Calculated properties

[DFT-HSE06] 4H-SiC (P6_3mc), defect pair of interstitial O and interstitial O (O_i–O_i), 4H polytype, charge -1, spin 1/2, about C1 symmetry, nucleus: Si with 1 O at 1.81 Å and 4 C at 1.90 to 2.00 Å, 2.0 Å from the atom with the most spin (remark: this charge is never the stable one; the isotropic part lacks core polarization): A_iso(²⁹Si) = 11.4 MHz, ²⁹Si anisotropic hyperfine parameter b (with A∥ = a + 2b) = -2.89 MHz